Computed values

[r²SCAN+rVV10] α-mercury(I) molybdate (C2/c, #15): occupation n_5d per Hg atom = 9.9, occupied Hg 5d band centre relative to the VBM = -5.58 eV, occupation n_4d per Mo atom = 3.4, occupied Mo 4d band centre relative to the VBM = -4.69 eV, occupation n_2p per O atom = 4.9, occupied O 2p band centre relative to the VBM = -3.14 eV
[r²SCAN] RbNaTcF6 (P-31c): spacing between the uppermost valence band and the next one of like spin = 0.00 eV, E_VBM − E_VBM(opposite spin) = 2.82 eV